{"compound": "NbMoSe4", "space_group": "P-3m1", "system": "+0.75% uniaxial strain along [11-20]", "method": "HSE06+D3(BJ)", "calculated band gap [eV]": 0.00}
{"compound": "cubic ErAuAg4", "space_group": "F-43m", "method": "DFT-r2SCAN", "remark": "not the ground state", "volume [Å³/atom]": 19.2}
{"compound": "monoclinic Cs2H4AsPO8", "space_group": "C2", "method": "DFT-r2SCAN", "calculated band gap [eV]": 5.12}
{"compound": "Cd7Se5Te2", "space_group": "R3m", "method": "DFT-r2SCAN", "volume [Å³/atom]": 30.6}
{"compound": "trigonal MgZn5S3Te3", "space_group": "P3m1", "system": "-0.75% uniaxial strain parallel to [11-20]", "method": "DFT-PBEsol", "mean electron effective mass [m_e]": 0.13}
{"compound": "tetragonal Fe7Ni", "space_group": "I4/mmm", "method": "DFT-PBEsol", "remark": "without LO-TO splitting", "highest zone-center phonon frequency [cm-1]": 303}
{"compound": "Zr6AlSi", "space_group": "P-6m2", "method": "PET-OMAD-S (machine-learned potential)", "volume [Å³/atom]": 19.8}
{"compound": "monoclinic C8H2Cl4O4", "space_group": "C2/m", "system": "external pressure of 3 GPa", "method": "GW (G0W0 from PBEsol)", "calculated smallest direct gap [eV]": 5.359}